| Formula | Symmetry | System | Functional | Remark | Total energy per atom referenced to zero strain [meV per atom] | Mean in-plane stress σ∥ (positive = tensile) [GPa] |
|---|---|---|---|---|---|---|
| Sn2Cr | P6222, #180 | +1.5% biaxial strain in the (0001) plane | r2SCAN meta-GGA | doubtful | 3.504 | 1.568 |